Computed values

With r2SCAN+rVV10, we obtain for Si13Se2 (space group P-4m2) a bulk modulus B of 54 GPa.
Calculations on the (110) facet of Ba6RuPo2 (space group Fm-3m, No. 225) with r2SCAN+rVV10 yield a surface energy γ of 0.33 J/m^2.
Calculations on Na2Au (space group I4/mcm, No. 140) with r2SCAN+rVV10 yield a formation energy per atom of -0.23 eV/atom.
With r2SCAN, we obtain for Y2CoRu (space group Fm-3m, No. 225) a ρ_calc of 7.12 g/cm3, a signed distance to the hull of all other phases (positive above) of 69 meV per atom, a cohesion energy of 5.01 eV/atom and a density of states at the Fermi level of 0.58 per eV per atom.